bare TiN(100) versus amorphous SiO2 with 4.1 OH per nm², initial uptake of Mo(C6H6)2 after the inhibitor bis(dimethylamino)dimethylsilane (100 Pa; a layer with a one-molecule gap in each cell wherever it stays), precursor at 10 Pa by transition-state theory on optB88-vdW//r²SCAN+rVV10 (no better than guessing on published processes) (remark: r2SCAN+rVV10 missed its lab check on sticking probabilities; first steps on ideal surfaces, not a film's selectivity; one patch of a glass that a learned potential made; the slab has a lower form; this approach missed its lab check on selectivity; uptake on SiO2 is rough; uptake on TiN(100) is rough) -> orders of magnitude in uptake-rate ratio, TiN(100) over SiO2, at 150 °C 4.5, orders of magnitude in uptake-rate ratio, TiN(100) over SiO2, at 250 °C 3.8